Calculated properties

crystal; space group; case; theory; remark; result
amorphous In-Zn mixed oxide with a molar In-to-Zn ratio of 1:5; -; "Zn atom (with a share of the trapped electrons; neighbours O at 1.95, 2.02 and 2.02 Å; nearest metal In at 2.55 Å; 4.16 Å from the defect) at interstitial H (charge -1; as a hydroxyl; nearest metals Zn at 2.4 Å, Zn at 2.4 Å, Zn at 2.7 Å, Zn at 2.7 Å and Zn at 3.0 Å)"; r²SCAN; "such values missed their lab check; a learned potential made the glass; it may ionize in a larger cell; metals trap two of the electrons, and in HSE06 such forms are almost never as stable as charge +1; includes a lasting rearrangement of the glass"; "QCC C_Q for Zn-67 21.4 MHz; asymmetry parameter of the nuclear quadrupole interaction 0.16"
ferroelectric o-phase (Pca21) ZrO2 (001) layer between two grounded Ti-terminated TiN (111) contacts; -; 8 cation planes thick, rock-salt TiN strained to fit the film, abrupt single-domain model, polarization counted from cubic fluorite, with 1/2 O removed for each outermost cation at its top interface, polarized toward the top interface; HSE06 band edges on the r²SCAN+rVV10 line-up; "this method missed its lab check; a band edge is near the Fermi level in r2SCAN+rVV10, so carriers may spill into the film; electrons in the film probably pin an interface's barrier"; "n-type SBH (polarization away from the interface) 1.27 eV; n-type Schottky barrier with polarisation pointing towards the interface 0.64 eV; hole barrier height for polarization directed away from the interface 4.29 eV; EF − EV at the interface that the polarisation points towards 4.93 eV"
the reaction Co(CH2CHCH2)(CO)3(g) + 3 H2O2(g) → Co(s) + 3 CO2(g) + 3 CO(g) + 11/2 H2(g); -; -; optB88-vdW//rev-vdW-DF2; this method missed its lab check, putting depositions too far uphill; "reaction energy (electronic) -5.41 eV; ΔG at 200 °C with each gas at 1 bar -10.99 eV; ΔG at 300 °C with each gas at 1 bar -11.91 eV; ΔG at 400 °C with each gas at 1 bar -12.83 eV"
MoN; Pnma; Pt solute, rich limits from the elemental reference phases or the onset of spontaneous vacancy formation, neglecting secondary compound phases; PBEsol on r²SCAN geometries; "not checked against measurements; the perfect host can distort, which makes this less sure; this route is in doubt"; "Q_int (equilibrium, Mo-rich, from the most stable site) 7.00 eV; Q_int (equilibrium, N-rich, from the most stable site) 8.07 eV"
H_i near the interfaces of the Hf0.5Zr0.5O2/SiO2/Si(001) stack; -; within the amorphous SiO2 layer, 1.3 Å from its boundary with the upper (001) face of Si (interface 1), q = +1: bound to 1 Si, q = -1: bound to 1 Si; HISS; "one site in one model; shallow levels aren't counted; its rebonding leaves an atom further out short of a bond; its depth differs with its charge"; "charge state of lowest formation energy with EF at the silicon valence band edge 1 e; charge state of lowest formation energy at the Si conduction band minimum -1 e"
O2Si; P41212; α-cristobalite structure, shear system (011)[100], remaining stresses zero; r²SCAN; -; "shear force per unit deformed area at 42% shear strain 14.9 GPa; shear force per unit deformed area at 45.5% shear strain 16.5 GPa; shear force per unit deformed area at 47.2% shear strain 17.0 GPa"
H at an interstitial site in amorphous In-Al oxide (In:Al = 2:1 at. ratio); -; -; r²SCAN; "a learned potential made the glass; not checked against measurements; the RPA puts such levels lower in energy; some of its traps are shallow in r2SCAN, and may ionise in a larger cell"; "standard deviation of the (+1/-1) charge transition level over sites 0.21 eV; spread (1σ) of the +1/-1 defect transition level over sites, once any downhill hop has occurred in each charge state 0.20 eV"
a-InGaZnO4 model prepared by cooling at 3 K/ps; -; "Ga atom (bonded to 4 O; 3.74 Å from the defect) at an O vacancy (charge 0; the missing O was bonded to 1 In, 1 Ga and 1 Zn; nearest metals Ga at 1.6 Å, Zn at 1.6 Å, In at 1.9 Å, Ga at 3.5 Å and Ga at 3.6 Å)"; LAK on r²SCAN geometries; "such values missed their lab check; a learned potential made the glass"; C_Q (e²qQ/h) of ⁷¹Ga -25.3 MHz
Ge–Ge scission by HF in aqueous media (germanium modeled as the GeH2(GeH3)–GeH3 cluster); -; microsolvated by 6 extra waters, 1 mol/L etchant, direct reaction without forming an adduct, not the most favorable path found; LC-ωPBE-D3(BJ)/SMD//B3LYP-D4; "this method missed its lab check; rough, as a constrained structure stands in for a saddle; ωB97M-V's barriers for Ge and SiGe are far above those from measured etch rates"; Gibbs free energy of activation ΔG‡ at 25 °C for the greatest climb from the reactants or any previously reached minimum 177.9 kJ mol⁻¹
clean (0001) surface of hexagonal La2O3; -; "C atom (bonded to H and 2 C; one of 3 alike) of intact adsorbed aniline, adsorbed at an areal density of 0.83/nm²"; r²SCAN ΔSCF on r²SCAN+rVV10 geometries; not checked against measurements; initial-state part of the C 1s shift (relative to C bonded to H and 2 C in gaseous aniline, a mean over 3 such atoms) 0.89 eV
Mn replacing Si at the Ti-terminated TiN(111)/C54 TiSi2(001) coincidence interface; -; substituting on the most compressed Si site, one solute atom per 1.38 nm², matched at 7:19 surface cells, rotated by 4.2°, TiN strained by -3.1% and -3.6%, with a the shortest axis and c the longest; r²SCAN; "not checked against measurements; an idealized interface, with no sites tried inside the TiN; may depend strongly on the coverage; the host has moments that may be an artifact; the interface was relaxed in a higher electronic state"; segregation energy relative to a substitutional site in bulk TiSi2 (negative = favorable segregation) -0.19 eV
Zr-site Mg in amorphous Ru50Zr50; -; unweighted average over sites; r²SCAN; "not checked against measurements; a learned potential made the glass; only 1 site gave a value"; substitution energy with bulk Mg and bulk Zr as reference states 1.16 eV
Al2Au; Fm-3m; suspended (110)-oriented film, 1.06 nm in thickness,, 5-layer slab at 300 K, current in the [1-10] direction, from site projections within atomic spheres; r²SCAN; -; "relative contribution of atomic layer 1 from the top (aluminum and gold) to the ballistic conductance 22.6 %; relative contribution of atomic layer 2 from the top (aluminum and gold) to the ballistic conductance 17.8 %; relative contribution of atomic layer 3 from the top (aluminum and gold) to the ballistic conductance 19.2 %"
the aqueous cleavage of the Si-O bond of Si(CH3)2(OH)-OSi(OH)3 (a cluster model of a low-k organosilicate) by HF with H3PO4; -; 3 further explicit waters, etchant at 1 mol/L, its parts already together, associative path; r²SCAN-D4/SMD//B3LYP-D4; "this method missed its lab check; in ωB97M-V/SMD it lies below a neighboring minimum, so is no barrier from that side"; "TS2 free energy referenced to the free reactants (H-transfer step, T = 25 °C) 57.7 kJ mol⁻¹; G_rel of the 3rd TS (Si–O bond scission with H transfer, T = 25 °C, zero at isolated reactants) 59.5 kJ mol⁻¹"
bare rutile GeO2(110); -; etch step Cl2(g) → Cl (on 1 Ge) + Cl (on 1 O) (Cl2 breaking its Cl-Cl bond), 1.07 nm² cell; rev-vdW-DF2//r²SCAN+rVV10; "not checked against measurements; sensitive to the slab's thickness"; "energy change on adsorption of the intact reactant (negative if bound) -0.53 eV; reaction energy from separated reactants to product -0.53 eV"
aqueous oxidation of the Si-Si bond of SiF3-SiH2CH3 (a cluster model of carbon-doped silicon) by HO2⁻; -; 3 additional explicit water molecules, 1 M etchant, stepwise oxidation; ωB97M-V/SMD//B3LYP-D4; "this method missed its lab check; another path, with a much lower barrier, may be taken instead"; "in vacuo electronic energy contribution to the free energy of activation at 25 °C 34.1 kJ mol⁻¹; continuum solvation component of the Gibbs free energy barrier at 25 °C 17.3 kJ mol⁻¹; ΔZPE‡ at 25 °C -9.0 kJ mol⁻¹; thermal enthalpy component of the free energy barrier at 25 °C 2.9 kJ mol⁻¹; entropic component of the activation free energy (−TΔS, 25 °C) -8.2 kJ mol⁻¹"
gaseous GaH2(OEt); -; name: ethoxodihydridogallium; binary-encounter-Bethe (BEB) theory on Hartree-Fock orbitals with an ωB97M-V threshold; not checked against measurements; "electron-impact ionisation rate coefficient for Maxwellian electrons at kT = 2 eV 1.8e-16 m³/s; electron-impact ionisation rate coefficient for Maxwellian electrons at kT = 3 eV 1.6e-15 m³/s"
Ti-for-Si substitution in the near-interface region of SiO2 on polar-oriented 4H-SiC; -; SiO2 on carbon-face (000-1) 4H-SiC, site in the SiC 1.3 Å away from interface 2, with 4 nearest-neighbour C; HSE; "one site in one model; one charge is only metastable; includes a wider rearrangement of the stack; includes rebonding"; "vertical transition level for charge +2 to +1 above the VBM of 4H-SiC 0.56 eV; reorganisation energy released in charge state +1 after vertical charge transition from +2 1.64 eV; configuration-coordinate difference ΔQ between the +2 and +1 charge states 9.0 amu^½ Å"
a Ga dangling bond (backed by three N) near the interface of Al2O3 on Al0.25Ga0.75N(0001); -; 0.9 Å into the Al0.25Ga0.75N from interface 1, the Ga face, (0001), of Al0.25Ga0.75N against Al2O3, total charge 0, reaction: among the atoms of Ga-F + H2O, a step that breaks Ga-F, O-Al, Al-F and O-H and forms O-H, Al-O and Al-F; r²SCAN + transition-state theory with a kT/h prefactor; "one path at one site in one model; a more direct path may be much lower; not checked against measurements"; "log10 kr (s⁻¹, ZPE-corrected, T = 125 °C) 0.0; log10 kr (s⁻¹, ZPE-corrected, T = 400 °C) 5.5"
pristine InAs (110) facet; -; "surface As atom (bonded to 3 In, and to Si of the adsorbate; 0.3 Å below the adsorbate-free surface's top heavy atom) beside the adsorbed product of the step SiMe3(NMe2) → SiMe3* + NMe2*, adsorbed at an areal density of 0.64/nm²"; PBEsol ΔSCF on r²SCAN+rVV10 geometries; "its lab check passed, but had no case like this; its calibration, in a metal, may not carry over; the product may have lower forms"; BE(As 3d5/2) relative to E_vac of the surface prior to adsorption (single-line experimental calibration) 45.62 eV
wurtzite GaN; -; (Ca_Ga + Sn_Ga) complex, charge +1, spin 1/2, about C1 symmetry, nucleus: Ga with 4 N at 1.92 to 1.96 Å, 1.96 Å from the atom with the most spin; HSE; the isotropic part lacks core polarization; "⁶⁹Ga isotropic hyperfine coupling -96.1 MHz; axial hyperfine coupling constant b of ⁶⁹Ga (with A∥ = a + 2b) 1.32 MHz"
H3PO4-mediated Si–N bond hydrolysis in Si(NH2)3–NHSi(CH3)3 (SiCN cluster model) in water; -; 3 added explicit waters, c(etchant) = 1 mol/L, along the associative path; ωB97M-V/SMD//B3LYP-D4; this method missed its lab check; Eel(TS2, 2 H transfers) − Eel(separated reactants) -83.9 kJ mol⁻¹
Ru; P63/mmc; Cu-B pair (Cu on Ru's site and interstitial B), 96-site supercell; r²SCAN; -; Cu–B separation in the most stable configuration found 1.94 Å
alpha-Ga2O3; -; point defect Ca_Ga, at the chemical-potential limit giving the lowest formation energy, Δμ(Ca) = -5.74 eV, Δμ(Ga) = -3.53 eV (elemental references); r²SCAN with HSE06 band edges; not checked against measurements; "E_form at the VBM (q = +1) 2.79 eV; E_form at the VBM (q = -1) 4.29 eV; defect formation energy at mid-gap 1.97 eV"
the aqueous cleavage of the Al-N bond of AlCl2(H2O)-NHAl(OH)2(H2O) (a cluster model of AlN) by HCl; -; 3 further explicit waters, etchant at 1 mol/L, its parts already together, a path on which the metal first binds the new group; r²SCAN-D4/SMD//B3LYP-D4; "this method missed its lab check; a structure keeps a stray imaginary mode; includes the metal's uptake of water; the metal may hold too few waters; forms with a further bridge, which can be much lower, were left out"; free energy of the pre-reaction complex with respect to the isolated reactants at 25 °C -39.8 kJ mol⁻¹
bixbyite In2O3; -; (N_O + Zn_In) complex, charge +3, spin 1/2, on the In site with 6 O at a mean 2.19 Å, about C1 symmetry, nucleus: In with 6 O at 2.12 to 2.31 Å, 3.39 Å from the atom with the most spin; r²SCAN on HSE06 geometries; the isotropic part lacks core polarization; "Fermi contact hyperfine parameter a of ¹¹⁵In 56.2 MHz; ¹¹⁵In dipolar hyperfine coupling T (A∥ = A_iso + 2T) 4.94 MHz"
aqueous hydrolysis of the Si-O bond of the silicon cluster model Si(SiH3)3-OH; -; alt. to lowest path found, associative mechanism, pure H₂O, 3 additional explicit H₂O; DLPNO-CCSD(T)/CBS//B3LYP-D4 plus ωB97M-V/SMD solvation; this method missed its lab check; Gibbs free energy of activation ΔG‡ at 25 °C for the greatest climb from the reactants or any previously reached minimum 118.8 kJ mol⁻¹
O2Sn; P42/mnm; rutile-type, (010)[001] shear, all other stress components relaxed; RPBE; -; "shear force per unit deformed area at 21% shear strain 13.7 GPa; shear force per unit deformed area at 24.5% shear strain 15.0 GPa; shear force per unit deformed area at 28% shear strain 16.1 GPa; shear force per unit deformed area at 31.5% shear strain 16.9 GPa; shear force per unit deformed area at 35% shear strain 17.5 GPa; shear force per unit deformed area at 38.5% shear strain 17.7 GPa"
t-HfO2 (101) slab in vacuum (P42/nmc, 3 cation layers); -; H2O adsorbed on both surfaces at 4 per 45 Å² each, indexed to lattice parameters 3.6, 3.6 and 5.2 Å; r²SCAN+rVV10; "this method missed its lab check; the bare film is only metastable; it may have no barrier to the lower form; only metastable"; binding energy per adsorbed H2O relative to the pristine film (negative for favorable binding) -1.281 eV
amorphous In-Ga mixed oxide with a molar In-to-Ga ratio of 1:1; -; "O vacancy holding one H (charge 0; with one electron trapped on metals)"; HSE06 on r²SCAN geometries; "not checked against measurements; a learned potential made the glass; such forms are almost never the stable ones; some sites may ionize in a larger cell; some sites have a separate and much higher structure than the next lower charge's"; "SD of the complete ESR hyperfine pattern from In, Ga and H (12-site average) 400.5 mT; narrowest overall EPR linewidth (standard deviation) from In, Ga and H hyperfine interactions across 12 sites 96.8 mT; standard deviation σ of the entire electron paramagnetic resonance spectrum due to indium, gallium and hydrogen hyperfine splittings, largest of 12 sites 857.9 mT; SD (1σ) of the rms width of the whole EPR hyperfine pattern (In, Ga and H nuclei, 12 sites) 296.3 mT"
HfO4Zr; Pc; (Ti_Hf + Y_Hf) complex, polar orthorhombic phase, Hf and Zr in alternate (001) planes, charge 0, spin 1/2, about C1 symmetry, nucleus: Zr with 7 O at 2.03 to 2.25 Å, 3.18 Å from the atom with the most spin; PBEsol on HSE06 geometries; a lower, rearranged state exists; spin density integrated over the atom's Voronoi cell -0.004 electrons
HF-mediated Si–O bond hydrolysis in Si(OSiH3)3–OH (SiO2 cluster model) in water; -; with 3 extra explicit water molecules and 1 M etchant, via an associative route other than the lowest route identified; ωB97M-V/C-PCM//B3LYP-D4; this method missed its lab check; Gibbs free energy of activation ΔG‡ at 25 °C for the greatest climb from the reactants or any previously reached minimum 93.3 kJ mol⁻¹